Calculated properties

Within r²SCAN shifted to the HSE06 gap, Be2SrAsP (I4mm, no. 107) is found to have a long-wavelength index of refraction of 3.04, a high-frequency relative permittivity of 9.25, a refractive index n (λ = 589 nm) of 3.17, a long-wavelength birefringence of 0.064, a birefringence at a wavelength of 589 nm of 0.308 and a direct absorption onset at α = 1 μm⁻¹ of 1.39 eV.

Within r²SCAN+rVV10 shifted to the HSE06 gap, C6H5N5 (Cc) is found to have a long-wavelength index of refraction of 1.88, a high-frequency relative permittivity of 3.55, a refractive index n (λ = 589 nm) of 1.96, a long-wavelength birefringence of 0.546, a birefringence at a wavelength of 589 nm of 0.626 and a Vd of 15.

Within r²SCAN shifted to the HSE06 gap, Zn2Ag5F12 (C2/m, no. 12) is found to have a long-wavelength index of refraction of 2.22, a high-frequency relative permittivity of 4.94, a refractive index n (λ = 589 nm) of 1.66, a long-wavelength birefringence of 0.646, a birefringence at a wavelength of 589 nm of 0.481 and a direct absorption onset at α = 1 μm⁻¹ of 1.51 eV.

Within r²SCAN+rVV10 shifted to the HSE06 gap, C26H27NO4 (P1) is found to have a long-wavelength index of refraction of 1.72, a high-frequency relative permittivity of 2.96, a refractive index n (λ = 589 nm) of 1.76, a long-wavelength birefringence of 0.113, a birefringence at a wavelength of 589 nm of 0.122 and a Vd of 26.

TlCeF6 (Fm-3m) was studied in r²SCAN shifted to the HSE06 gap, where its long-wavelength index of refraction equals 1.98, its high-frequency relative permittivity equals 3.91, its refractive index n (λ = 589 nm) equals 4.20, its direct absorption onset at α = 1 μm⁻¹ equals 1.86 eV, its calculated E_onset − Eg equals 0.77 eV and its direct absorption onset at α = 10 μm⁻¹ equals 1.92 eV.

Within r²SCAN+rVV10 shifted to the HSE06 gap, RuH2Cl6 (C2/c, no. 15) is found to have a long-wavelength index of refraction of 2.23, a high-frequency relative permittivity of 4.96, a refractive index n (λ = 589 nm) of 1.77, a long-wavelength birefringence of 0.538, a birefringence at a wavelength of 589 nm of 1.181 and a direct absorption onset at α = 1 μm⁻¹ of 1.48 eV.

Mo2CrTlO8 (Pnma, no. 62) was studied in r²SCAN+U shifted to the HSE06 gap, where its long-wavelength index of refraction equals 2.07, its high-frequency relative permittivity equals 4.27, its refractive index n (λ = 589 nm) equals 2.13, its long-wavelength birefringence equals 0.017, its birefringence at a wavelength of 589 nm equals 0.018 and its Vd equals 25.

Within r²SCAN+rVV10 shifted to the HSE06 gap, Sn3Bi2S6 (C2/m, no. 12) is found to have a long-wavelength index of refraction of 3.92, a high-frequency relative permittivity of 15.4, a refractive index n (λ = 589 nm) of 4.45, a long-wavelength birefringence of 0.461, a birefringence at a wavelength of 589 nm of 1.001 and a direct absorption onset at α = 1 μm⁻¹ of 0.87 eV.

EuSbO4 (P21/c) was studied in r²SCAN shifted to the HSE06 gap, where its long-wavelength index of refraction equals 1.93, its high-frequency relative permittivity equals 3.73, its refractive index n (λ = 589 nm) equals 1.97, its long-wavelength birefringence equals 0.069, its birefringence at a wavelength of 589 nm equals 0.080 and its Vd equals 29.

C8H8N2O4S2 (P21/c, no. 14) was studied in r²SCAN+rVV10 shifted to the HSE06 gap, where its long-wavelength index of refraction equals 1.78, its high-frequency relative permittivity equals 3.18, its refractive index n (λ = 589 nm) equals 1.83, its long-wavelength birefringence equals 0.453, its birefringence at a wavelength of 589 nm equals 0.522 and its Vd equals 23.

Within r²SCAN shifted to the HSE06 gap, CuErBaS3 (Cmcm, no. 63) is found to have a long-wavelength index of refraction of 2.41, a high-frequency relative permittivity of 5.80, a refractive index n (λ = 589 nm) of 2.54, a long-wavelength birefringence of 0.071, a birefringence at a wavelength of 589 nm of 0.080 and a direct absorption onset at α = 1 μm⁻¹ of 2.75 eV.

Within r²SCAN shifted to the HSE06 gap, potassium heptafluorotantalate (K2TaF7) (Pnma, no. 62) is found to have a long-wavelength index of refraction of 1.45, a high-frequency relative permittivity of 2.11, a refractive index n (λ = 589 nm) of 1.46, a long-wavelength birefringence of 0.012, a birefringence at a wavelength of 589 nm of 0.013 and a Vd of 82. In experiments on K2TaF7 (P21/c), the refractive index is 1.418 (single crystal, at 589 nm, greatest principal value).